rutile SnO2 (space group P42/mnm), N on O's site next to Zn on Sn's site, charge +2, spin 1/2, about C1 symmetry, nucleus: Sn with 6 O at 2.02 to 2.14 Å, 3.18 Å from the atom with the most spin by r²SCAN on HSE06 geometries (remark: the isotropic part lacks core polarization) => Fermi contact term of the ¹¹⁹Sn hyperfine interaction 58.8 MHz, anisotropic part (A∥ − a)/2 of the ¹¹⁹Sn hyperfine interaction 1.82 MHz